Simulation summary

- Bi2 Pt3 S2 in #199, r2SCAN-relaxed structure: LAK average carrier speed at the Fermi level 6.70 ×10⁵ m/s
- gas-phase dissociative ionization e⁻ + Mo(NtBu)H → Mo(NtBu)⁺ + H + 2 e⁻: B2GP-PLYP-D3(BJ)//ωB97X-D3(BJ) (remark: not checked against measurements; spin-contaminated) thermodynamic energy threshold E_thr at 0 K 8.92 eV
- 5-layer stack of WS2 in AbA BcB CaC AcA CbC stacking, atomic planes listed from the bottom, A/B/C for anions and a/b/c for cations: rev-vdW-DF2 (remark: not checked against measurements) VB edge position relative to E_vac on the upper side -5.435 eV, CBM energy referenced to the top-surface vacuum level -4.373 eV
- anatase-type TiO2 with Ti-site co-doping by 2 Sc and 1 Mo per 8 formula units, stress-free Cm phase, most stable arrangement tested, ideal anatase frame with a ≤ b: DFT (PBEsol) (remark: the same calculation in r2SCAN+rVV10 missed its lab check; the cell is polar, so this may be a frozen ferroelectric's response) soft-mode frequency ωs in the a direction 33 cm^-1, soft phonon frequency for polarization along b 53 cm^-1, soft-mode frequency along the c axis 305 cm^-1, relative contribution of the soft mode to the lattice dielectric constant along a 0.70, soft-mode fraction of the ionic dielectric constant along b 0.27, ratio of the soft-mode dielectric strength to the ionic permittivity along c 0.26
- β-Si3N4(0001) with 6.0 NH2 and 6.0 NH per nm², band of the antisymmetric N-C stretch of CH3 bonded to N (mixed with the skeletal bend at Si bonded to C and three N; 2 modes per cell) at the reacting site after the step N-H* + SiMe2(NMe2)2 → N-SiMe(NMe2)2* + CH4, 1.5 nm² cell: rev-vdW-DF2 (remark: such values missed their lab check in r2SCAN+rVV10; the product may have lower forms) intensity-weighted centroid of the harmonic frequencies 1165 cm^-1
- α-quartz SiO2, Fe_i center, net spin moment: 3 μB for charge +1, 4 μB for charge 0, metastable defect configuration for charge +1: DFT (r2SCAN) (remark: the spin is unsure; one vibration describes it poorly; such values missed their lab check) SHR in charge state +1, from the geometry of charge state 0 71, effective phonon energy at charge +1, +1/0 configuration coordinate 41 meV, effective phonon energy at charge 0, +1/0 configuration coordinate 21 meV, emission FWHM at 0 K for hole capture in charge state 0 0.53 eV
- wurtzite AlN with 25% Sc on the cation sublattice, cell relaxed to zero stress, single Al36Sc12N48 SQS, lowest-energy polarization inversion path found with no imposed uniformity, 48 f.u.: DFT (r2SCAN) (remark: not checked against measurements) polarization reversal barrier 73.2 meV per formula unit
- gas-phase oxidative addition Pt(CH3)2(cod) + CH4 → PtH(CH3)3(cod), cod: 1,5-cyclooctadiene: ωB97X-D3(BJ) activation entropy at 298 K and 1 bar relative to the separated reactants on the singlet surface -146.2 J/(mol K), change in zero-point energy on going from the free reactants to the singlet transition state 2.1 kJ/mol
- C40 TaSi2 in P6222, r2SCAN structure: HSE06 + Boltzmann transport with a constant mean free path (remark: the same calculation in r2SCAN missed its lab check; the mean Hall coefficient's sign depends on the scattering that is assumed) ordinary Hall effect (OHE) coefficient in a weak a-axis magnetic field at 295 K (negative for electrons) 1.35 ×10⁻¹⁰ m³/C, low-field ordinary Hall coefficient RH at 295 K for B ∥ c 4.70 ×10⁻¹⁰ m³/C, ordinary ⟨RH⟩ (295 K, B → 0, orientation average) 2.47 ×10⁻¹⁰ m³/C
- Ru in #194, brittle cleavage on a (0001) plane containing an interstitial oxygen layer, 3.95 O atoms/nm² (1 per 4 primitive surface cells), charge-neutral supercell, cleaved between atomic layers 2.13 Å apart: r2SCAN+rVV10 on r2SCAN geometries (remark: not checked against measurements) relaxed ΔW_sep per O atom (bulk-to-surface E_seg, negative if embrittling) -4.08 eV, relative shift of the relaxed separation work from the pure-crystal value -39.5 %, energy per unit cross-sectional area to cleave into two relaxed surfaces 3.95 J/m^2
- zirconium-doped R3m InGaZnO4 with a dopant concentration of 1.4×10²¹ cm⁻³ (11.1% of the zinc sites), crystalline, separate Ga and Zn layers, periodic dopants (q = 0), undoped r2SCAN cell, w/o SOC: LAK on r2SCAN geometries (remark: not checked against measurements) band velocity at the Fermi surface normalized to the undoped band's (corrected for the dopant array's band folding) 0.99, band-unfolding weight on the Fermi surface 96 %, proportion of the band's wavefunction weight on Zr sites at E = EF 1.0 %, Fermi-surface band character from the original atom on the dopant site, before substitution 1.2 %
- isolated neutral Rh–Cs diatomic system, lowest-energy state found, classical scattering from the repulsive branch, as a function of c.m. collision energy: scalar-relativistic PBE0 (remark: not checked against measurements) σm at 100 eV 5.26 Å², σm at 300 eV 3.51 Å², σm at 1000 eV 2.01 Å², σm at 3000 eV 1.09 Å²
- flake-C13 adsorbed on Rh(111), flake-C13: three fused rings of six bare carbon atoms, around one that they share: rev-vdW-DF2 (remark: this method missed its lab check) E_f (vs. CH4(g), H2(g)) 20.65 eV
- O6 Pb2 Ti1 Zr1 in #160, Si_O center, 9b site, 1 Ti and 1 Zr neighbors at an average distance of 2.05 Å: r2SCAN with HSE06 band edges (remark: the host's gap is unsure) (4+/2+) thermodynamic transition level above the valence band edge 2.83 eV, (4+/2+) thermodynamic transition level below the conduction band edge 1.05 eV, (2+/2-) thermodynamic transition level above the valence band edge 2.97 eV, (2+/2-) thermodynamic transition level below the conduction band edge 0.91 eV
- aqueous [Sn(OH)3(H2O)3]⁺, octahedral, singlet: ωB97M-V/SMD//B3LYP-D4 with 12 explicit outer waters (remark: a structure keeps a stray imaginary mode) average combined charge of the outer solvating waters in the intrinsic atomic orbital scheme 0.37 e
- magnesium- and tantalum-codoped wurtzite AlN, with 25% and 12.5% of cation sites occupied, respectively, (0001) layer biaxially strained by -2%, one Al30Mg12Ta6N48 quasirandom cell, no configurational averaging: DFT (r2SCAN) (remark: not checked against measurements) cell parameter a 3.157 angstrom, lattice constant c 5.151 angstrom
- 4H-SiC(000-1) with single-bilayer steps and hydrogen passivation everywhere but the reaction site, reaction CH3* + H* → CH2* + H2(g) (elimination from an adsorbed fragment; the group's H leaves with the other site's H, and its C atom bonds to that site) at an atom of a step's edge and a top atom bonded to it (Si-CH3 and C-H), cell cross-section 2.62 nm² parallel to the surface: transition-state theory on RPBE//r2SCAN+rVV10 (remark: not checked against measurements) log10 of the rate coefficient for crossing the barrier, in s⁻¹, at 1100 °C -0.7, log10 of the rate coefficient for crossing the barrier, in s⁻¹, at 1350 °C 1.7, log10 of the rate coefficient for crossing the barrier, in s⁻¹, at 1600 °C 3.5
- bare TiN(100), C atom (in C3H8N; bonded to 3 H and C) of the adsorbed product of the step Hf(NEtMe)4 → Hf(NEtMe)3* + NEtMe*, coverage 0.86 per nm²: r2SCAN ΔSCF on r2SCAN+rVV10 geometries (remark: its lab check passed, but had no case like this; the product may have lower forms; the hole is probably overscreened in this small cell) BE(C 1s) relative to the Fermi edge with single-line experimental calibration 285.87 eV
- acid hydrolysis of the Si–Br bond in SiH(SiH3)2–Br (a cluster model of halogen-etched silicon) by H3O⁺ in aqueous solution, associative pathway, 3 additional explicit waters, etchant concentration 1 mol/L: ωB97M-V/SMD//B3LYP-D4 (remark: this method missed its lab check; no saddle was found, so a constrained structure stands in for it; probably too high, as the hydronium must stay beside the bond) Gibbs free energy of the first transition state (Si-O bond formation) relative to the separated reactants at 25 °C 54.6 kJ/mol
- clean Si(111)-2×2 with adatoms, reaction H2O(g) → OH* + H* (dissociative adsorption; OH goes to the Si adatom and H to the Si rest atom) at an adatom and the nearest rest atom (bare Si and bare Si), 1.54 nm² cell: transition-state theory on HSE06-D3(BJ)//r2SCAN+rVV10 (remark: r2SCAN+rVV10 missed its lab check on barriers) log10 of the gas-surface reaction rate per available site (s⁻¹) at a reactant partial pressure of 1 Torr and 400 °C 3.8, log10 of the gas-surface reaction rate per available site (s⁻¹) at a reactant partial pressure of 1 Torr and 600 °C 3.4, log10 of the gas-surface reaction rate per available site (s⁻¹) at a reactant partial pressure of 1 Torr and 800 °C 3.3, log10 of the gas-surface reaction rate per available site (s⁻¹) at a reactant partial pressure of 1 Torr and 1000 °C 3.2, log10(kf/s⁻¹) at 400 °C starting from the adsorbed pre-reaction complex 10.8, log10(kf/s⁻¹) at 600 °C starting from the adsorbed pre-reaction complex 10.9
- gaseous GeCl2(NH2), name: amidodichlorogermanium: binary-encounter-Bethe (BEB) theory on Hartree-Fock orbitals with an ωB97M-V threshold (remark: not checked against measurements) total cross section for ionization by electron impact at 10 eV 0.126 Å², total cross section for ionization by electron impact at 12 eV 0.352 Å², total cross section for ionization by electron impact at 15 eV 1.60 Å², total cross section for ionization by electron impact at 20 eV 4.37 Å², total cross section for ionization by electron impact at 30 eV 8.14 Å², total cross section for ionization by electron impact at 50 eV 11.1 Å²
- substitutional aluminum (Al_Ga) with additional fluorine near the a-Al2O3/a-InGaZnO4 heterointerface, a-InGaZnO4 side of interface 1, d = 2.2 Å: hybrid DFT (HSE06) (remark: one site in one model; includes a wider rearrangement of the stack; not checked against measurements) fluorine binding energy (positive when bound, relative to the free atom) for a charge-conserving reaction at q = +1 2.44 eV, dissociation energy for release of a free F atom, EF = E_VBM of a-InGaZnO4 0.55 eV
- interstitial Zn in PSG, P/Si = 0.125, charge state +2, EF at midgap, averaged over the lowest-energy site of each cell: PBEsol on r2SCAN geometries (remark: not checked against measurements; the glass is a bond-switching model) solution energy referenced to bulk Zn 2.24 eV, solution energy with a gas-phase Zn atom as reference 0.66 eV
- free-standing brookite TiO2(100) slab with 6 cation layers, planes indexed using lattice constants 9.2, 5.4, 5.1 Å, after adsorption of 4 H2O on each face of the 28 Å² cell: r2SCAN+rVV10 (remark: not checked against measurements) in-plane surface stress τ in the direction of the 5.12 Å cell vector (positive in tension) -3.62 N/m, surface stress component perpendicular to the 5.12 Å axis (positive in tension) -0.08 N/m, absolute value of the shear surface stress τxy with x parallel to the 5.12 Å lattice vector 0.00 N/m